First-principles data

1. PtTaS₂Se₂ (Cm, monoclinic): rev-vdW-DF2 density of states N(E) averaged over approximately E_F ± 0.2 eV 0.562 states/eV per atom
2. IrCu (C2/m), (100) surface, 4.3 Å film: r2SCAN+SOC density of states N(E) averaged over approximately E_F ± 0.2 eV 1.467 states/eV per atom
3. RhNb₄Ta₃ (P4/mmm, tetragonal): DFT-HSE06 density of states N(E) averaged over approximately E_F ± 0.2 eV 0.793 states/eV per atom
4. PdAuAg, (100) film, about 9 Å thick (on the ordered crystal's own axes): rev-vdW-DF2 density of states N(E) averaged over approximately E_F ± 0.2 eV 0.376 states/eV per atom
5. GaMg₃(311) surface (Pm3̄m, cubic), 11.7 Å thick film: DFT (LDA) density of states N(E) averaged over approximately E_F ± 0.2 eV 0.406 states/eV per atom
6. Ga₂Ir₂Ta₂Zr(101̄1) surface (R3̄m, rhombohedral), 3.7 Å thick film: DFT (LDA) density of states N(E) averaged over approximately E_F ± 0.2 eV 1.065 states/eV per atom
7. Mn2RuSn (F-43m), (110) surface, 8.6 Å film: DFT-HSE06 density of states N(E) averaged over approximately E_F ± 0.2 eV 0.344 states/eV per atom, spin polarisation of the electronic states near the Fermi level 5.13 %, max. atomic spin moment m_s 4.160 μB
8. Bi₂Pd₅Sr, slab cut parallel to the (001) plane, slab thickness of about 12 Å, indexed in the ordered cell, Bi atoms nearest the surface replaced with Pb: vdW-DF-cx density of states N(E) averaged over approximately E_F ± 0.2 eV 0.811 states/eV per atom
9. Zr3IrRh2Zn3 (P-62m), (10-10) surface, 18.8 Å film: DFT-PBEsol density of states N(E) averaged over approximately E_F ± 0.2 eV 0.724 states/eV per atom
10. CrRuO₄(010) surface (Cmmm, orthorhombic), 9.6 Å thick film: DFT-PBEsol (remark: doubtful) density of states N(E) averaged over approximately E_F ± 0.2 eV 0.601 states/eV per atom, spin polarisation of the electronic states near the Fermi level 25.91 %, max. atomic spin moment m_s 1.719 μB
11. Al₄CoRh₅, slab cut parallel to the (110) plane, around 8 angstroms thick, outermost aluminum swapped out for gallium: DFT-r2SCAN density of states N(E) averaged over approximately E_F ± 0.2 eV 0.539 states/eV per atom, spin polarisation of the electronic states near the Fermi level -17.73 %, max. atomic spin moment m_s 2.317 μB
12. SmCo2Si2 (I4/mmm), (101) surface, 7.2 Å film: DFT-PBEsol density of states N(E) averaged over approximately E_F ± 0.2 eV 2.381 states/eV per atom, spin polarisation of the electronic states near the Fermi level 68.85 %, max. atomic spin moment m_s 5.536 μB